Bi2OS2 (P4/nmm), Bi vacancy, site 2c at 0.25 0.25 0.63 by r²SCAN+rVV10 with HSE06 band edges (remark: further charges may be stable) => zero phonon line (hole capture at charge 0) 0.88 eV, relaxation energy (hole capture at charge 0) 1.13 eV, mean phonon energy (hole capture at charge 0) 7 meV, lower bound on the Huang Rhys factor (hole capture at charge 0) 168.7, classical barrier to nonradiative capture (hole capture at charge 0) 0.01 eV
MgTiN2 (R-3m) by r2SCAN meta-GGA => formation energy -1.56 eV per atom
(01-12) Ti8C5 surface (R-3m), terminated by Ti4C3 over Ti4C2 and, on the other side, terminated by Ti4C2 over Ti4C3 by r2SCAN meta-GGA => mean surface energy 2.08 J/m², mean tensile surface stress averaged over directions 2.2 N/m
MgGe2O5 (P-1), Cr on Mg's site by r²SCAN with HSE06 band edges (remark: further charges may be stable) => zero phonon line (electron capture at charge +2) 3.92 eV, relaxation energy (electron capture at charge +2) 0.92 eV, mean phonon energy (electron capture at charge +2) 79 meV, lower bound on the Huang Rhys factor (electron capture at charge +2) 11.7, classical barrier to nonradiative capture (electron capture at charge +2) 2.45 eV, emission peak if radiative (electron capture at charge +2) 3.00 eV
(110) stannite Cu2CdSnS4 surface, terminated by CdSnS2 over Cu2S2, from the bulk band edges by r2SCAN meta-GGA => ionization potential 5.21 eV
orthorhombic SrBi2Ta2O9 (Cmc21), Li_Sr by DD-RSH-CAM => zero phonon line (electron capture at charge 0) 3.31 eV, relaxation energy (electron capture at charge 0) 1.45 eV, mean phonon energy (electron capture at charge 0) 54 meV, lower bound on the Huang Rhys factor (electron capture at charge 0) 26.7, classical barrier to nonradiative capture (electron capture at charge 0) 0.60 eV, emission peak if radiative (electron capture at charge 0) 1.86 eV
Ba4In2Te2Se5 (P4/mbm), Sn_In by r²SCAN+rVV10 with HSE06 band edges => emission width at 300 K (hole capture at charge 0) 0.37 eV
(010) double perovskite La2ZnRhO6 surface, terminated by half a layer of O over half a layer of O, La, O, ZnRh, O, La, 2 O, 2 O and La by r2SCAN meta-GGA => tensile surface stress averaged over directions -0.1 N/m
(100) Sr3SiO5 surface (I4/mcm), terminated by Sr over 2 O, from the bulk band edges by r2SCAN meta-GGA => ionization potential 3.70 eV
TiCoP (Pnma), (001) surface, ending in Ti over P by r2SCAN meta-GGA => surface energy 2.83 J/m²
(001) SrVHTeO6 surface (P21/c), terminated by H over O (out of TeO), O, O, Te (out of TeO) and VO, from the bulk band edges by HSE06 hybrid DFT => ionization potential 7.75 eV
LiAg2PS4 (I-42m), Ni on Li's site, in the growth that favours it most by r²SCAN with HSE06 band edges (remark: further charges may be stable) => formation energy with Fermi level in mid gap 0.89 eV